Simulation summary

At the r2SCAN+rVV10 level, Pt$_{3}$Rb$_{2}$Te$_{4}$ [Fmmm, No. 69] shows a net magnetization of 0.0 μB per atom.
According to r²SCAN, O$_{2}$Si [P$\bar{4}$2$_{1}$m, No. 113] has a net magnetization of 0.0 μB per atom.
At the HSEsol level, CsO$_{3}$TiTl [Cmcm, No. 63] shows a net magnetization of 0.0 μB per atom.
According to r²SCAN, RbFe2(PO4)2 [I-4] has a net magnetization of 0.0 μB per atom.
According to r²SCAN, H$_{3}$La$_{2}$O$_{2}$Pt [C2/m, No. 12] has a net magnetization of 0.0 μB per atom.
According to r2SCAN+rVV10, Bi$_{3}$La$_{5}$ [P6$_{3}$/mcm, No. 193] (remark: the magnetic order is undecided) has a net magnetization of 0.2 μB per atom.
At the vdW-DF3-opt2 level, Bi$_{3}$Br$_{4}$O$_{4}$Tl [Amm2, No. 38] shows a net magnetization of 0.0 μB per atom.
At the r2SCAN+U level, LiPdCrF6 [P42nm] shows a net magnetization of 0.1 μB per atom.
According to GGA-PBE, GeMnZr [P$\bar{6}$2m, No. 189] has a net magnetization of 0.8 μB per atom.
At the HSE level, O$_{4}$SSr [I4$_{1}$/a, No. 88] shows a net magnetization of 0.0 μB per atom.
According to r2SCAN+U, IMnNaO$_{6}$ [P312, No. 149] (remark: the magnetic order is undecided) has a net magnetization of 0.3 μB per atom.
According to r²SCAN, Fe$_{3}$NiP$_{4}$ [Pm, No. 6] has a net magnetization of 0.2 μB per atom.
According to r²SCAN, MnCo7 [R-3m] has a net magnetization of 2.0 μB per atom.
At the r²SCAN level, Mg$_{7}$Sb$_{7}$Sm$_{2}$ [P$\bar{3}$m1, No. 164] (remark: 4f moments left out) shows a net magnetization of 0.0 μB per atom.
According to r²SCAN, NiPt(CN)4 [Cmmm] has a net magnetization of 0.0 μB per atom.
At the r2SCAN+U level, Cl$_{2}$IW [Cmcm, No. 63] shows a net magnetization of 0.0 μB per atom.